Calculations on Hf4TiIn (C2/m, #12) with r²SCAN yield a magnitude of the Ti spin magnetic moment with spin-orbit coupling of 0.79 Bohr magnetons and a total spin moment M_spin with spin–orbit coupling (SOC) of 0.74 μB per formula unit.
With r2SCAN+rVV10, we obtain for ZrW2O8 (C2/m, #12) a rate of change of the band gap with pressure of 38.3 meV/GPa, a theoretical volume deformation potential of the band gap aV of -0.84 eV, a theoretical aV (lowest direct gap) of -1.80 eV and an inverse volume compressibility of 21.8 GPa. Experiment gives ZrW2O8 (cubic, P213) a bulk modulus of 72.5 GPa.
With r²SCAN, we obtain for Zr2Ni12P7 (P-6, #174) (remark: metallic, and in good metals electrons carry most of the heat) a K/μ of 2.55, a longitudinal sound velocity vL of 6.52 km/s, a shear sound velocity of 3.31 km/s, a vm of 3.71 km/s, a ΘD of 486 K and a κL,min of 1.4 W/(m·K).
With r²SCAN, we obtain for Pb13O10Br6 (C2/c, #15) a Pb 6s electron count per atom (filled states) of 1.8, an occupied Pb 6s band center relative to the valence band maximum of -5.99 eV, a Pb 6p electron count per atom (filled states) of 1.1, an occupied Pb 6p band center relative to the valence band maximum of -2.58 eV, an O 2p electron count per atom (filled states) of 4.9 and an occupied O 2p band center relative to the valence band maximum of -2.29 eV.
Calculations on V6Cr5Ru (Immm) with r²SCAN yield a Fermi-level DOS projected onto V 3d orbitals (per eV per V atom) of 0.76, a Fermi-level DOS projected onto Cr 3d orbitals (per eV per Cr atom) of 0.51 and a Fermi-level DOS projected onto Ru 4d orbitals (per eV per Ru atom) of 0.16.
Calculations on ScBi (P6_3/mmc, #194) with r2SCAN+rVV10 yield a nearest-neighbour bond length d(Sc–Bi) of 3.01 Å.
With r2SCAN+rVV10, we obtain for Cs2RuO3 (P-62c, #190) a nearest-neighbour bond length d(Ru–O) of 1.77 Å and a nearest-neighbour bond length d(Cs–O) of 2.99 Å.
With r²SCAN, we obtain for Tm2Au2Sn (P42/mnm) a volume of 22.3 Å³/atom.
With r²SCAN, we obtain for Ag2PdSnF8 (P-1, #2) a volume of 15.2 Å³/atom.
Calculations on NaAcO2 (I4_1/amd, #141) with r²SCAN yield an Ac 6d electron count per atom (filled states) of 1.2, an occupied Ac 6d band center relative to the valence band maximum of -1.82 eV, an Ac 5f electron count per atom (filled states) of 0.5, an occupied Ac 5f band center relative to the valence band maximum of -1.25 eV, an O 2p electron count per atom (filled states) of 4.8 and an occupied O 2p band center relative to the valence band maximum of -1.33 eV.
With r²SCAN, we obtain for Mo3Cr4 (I4/mmm, #139) a nearest-neighbour bond length d(Mo–Cr) of 2.62 Å and a nearest-neighbour Cr–Cr distance of 2.63 Å.
With r2SCAN+rVV10, we obtain for Fr2AgBr4 (I4/mmm, #139) an Ag 4d electron count per atom (filled states) of 9.6, an occupied Ag 4d band centre relative to EF of -3.56 eV, a Br 4p electron count per atom (filled states) of 5.6 and an occupied Br 4p band centre relative to EF of -1.74 eV.